* intermetallic CaScCu2Ga2 (space group P-3m1, trigonal): DFT (PBEsol) electronic density of states near the Fermi level (within about 0.4 eV) 0.499 states/eV per atom
* Al5PAsSb3 (space group Imm2), (010) surface, 8.4 Å film: vdW-DF2 electron affinity 4.0 eV
* (100) intermetallic Pd3Au surface (space group I4/mmm, tetragonal), film thickness 9.8 Å: v2-sregTM WF 5.2 eV
* Na2TiTeO6 (space group R3), neutral Ti vacancy, 40-atom cell: DFT (PBEsol) net spin magnetization integrated over the cell 4 μ_B, maximum spin magnetic moment on a single atom 0.545 μ_B
* (001) intermetallic UPt surface (space group Cmcm, orthorhombic), film thickness 4.0 Å: DFT-LDA theoretical Eg 0.0 eV [observed: bulk UPt (phase not stated): band gap = 0 eV (a metal, no gap)]
* magnesium zinc oxide Mg5Zn3O8 (space group P2/m, monoclinic), Ga_{Mg} defect (site 3 of 3), 1 out of 10: DFT-LDA theoretical largest spacing between adjacent energy levels near the Fermi level 2.412 eV, theoretical ε(lowest unoccupied) − ε(highest occupied) 0.000 eV
* cadmium zinc selenide Cd5Zn3Se8 (space group Cm, monoclinic), neutral V_{Se} defect (site 8 of 8), pure-element reservoirs, 32-atom supercell: r2SCAN+SOC (remark: doubtful: it includes the strain energy of another functional's geometry) formation energy 3.0 eV
* TiSbTe (space group Immm), (100) surface, 11.1 Å film: DFT (PBEsol) surface formation energy 1.2 J m-2
* titanium nickel platinum germanide Ti4Ni3PtGe4 (space group P-43m, cubic): SevenNet-0 (machine-learned potential) bulk elastic modulus 137 GPa
* PtB, (11-20) film, about 9 Å thick: HSE06 hybrid DFT (remark: doubtful) WF 5.1 eV
* (10-10) intermetallic Co3AuSn2 surface (space group P-3m1, trigonal), film thickness 3.7 Å: r2SCAN+rVV10 WF 4.5 eV
* uranium ruthenium silicide URu2Si2 (space group I4/mmm, tetragonal), (100) face, film thickness 8.2 Å: N12 (remark: not the ground state) net magnetic moment μ 0.4 μB/atom
* InN (space group F-43m), Nb substituting for In, 1 in 16: HSE06 hybrid DFT (remark: doubtful) net spin magnetization integrated over the cell 0.250 μ_B, maximum spin magnetic moment on a single atom 0.018 μ_B
* nickel bismuth telluride NiBiTe (space group P3m1, trigonal), P_{Bi} defect, 1 out of 9: r2SCAN+SOC electronic density of states near the Fermi level (within about 0.4 eV) 0.429 states/eV per atom
* MgCd3S2Te2 (space group Cm), (010) surface, 6.5 Å film: HSE06 hybrid DFT electron affinity 3.4 eV
* lithium hexafluoroplatinate(IV) (space group P4_2/mnm, tetragonal), neutral V_{F} defect (site 1 of 2), pure-element reservoirs, 36-atom supercell: r2SCAN meta-GGA formation energy 3.4 eV